## TiMoS₂Se₂ in No. 156, I_Se (site 1 of 4), site fraction 1/12
PBE+D3(BJ) results
lattice constant a: 3.292 Å
lattice constant c: 24.66 Å
mean distance from the doped site to its 3 nearest neighbours: 2.769 Å
change in volume per atom: 1.145 %

## PdAuIn₄Sb₄ in No. 21
DFT (PBEsol) results
lattice constant a: 6.366 Å
lattice constant b: 11.83 Å
lattice constant c: 6.464 Å
density: 8.524 g/cm³
mean distance to the nearest neighbour: 2.791 Å
shortest distance between two atoms: 2.755 Å

## CoTiO3 in R-3, Hf substituting for Ti, 1 in 8
DFT (PBE) results
lattice constant a: 5.101 Å
lattice constant c: 14.02 Å
mean distance from the doped site to its 6 nearest neighbours: 2.093 Å
change in volume per atom: 1.669 %

## AlBN₂ in No. 160
DFT (r2SCAN) results
lattice constant a: 2.852 Å
lattice constant c: 13.97 Å